DFT results

Task: estimate the a mean-field microkinetic model on rev-vdW-DF2 (worse than guessing on published processes) result for thermal ALD of Ir on Ir(111) from IrCl3, then Zn(C2H5)2 (doses: 10 Pa for 2 s then 100 Pa for 10 s, with 5 s purges) (remark: this model missed its lab check; whether it grows is reversed if a metal atom can join or leave the film with one halogen; by-products leave only because the model's crowding weakens their binding; unlimited, CVD-like growth from an endless supply of gas, with solid C favoured; growth may be false, as a reactant would probably just condense).
Answer: net growth per cycle (GPC) of Ir at 400 °C 1400 atoms/nm²

Task: estimate the a mean-field microkinetic model on optB88-vdW//rev-vdW-DF2 (worse than guessing on published processes) result for thermal ALD of IrSi on Si-terminated IrSi(011) (axes b < a < c) from IrCp(CO)2, then SiCl4, then H2 (doses: 10 Pa for 2 s then 100 Pa for 10 s then 100 Pa for 10 s, with 5 s purges) (remark: this model missed its lab check; growth from the precursor alone may be false; the precursor already loosens a ligand as it lands; the model has no sink for the precursor's carbon, so any that stays limits growth; no growth of IrSi, with solid C favoured; that may be false, as this functional puts deposition too far uphill).
Answer: net growth per cycle (GPC) of Ir at 100 °C 0.00 atoms/nm² and net growth per cycle (GPC) of Si at 100 °C 0.00 atoms/nm²